HSEsol run on K2WCl6 [Fm-3m], at 1 GPa finished: theoretical bandgap = 0.0 eV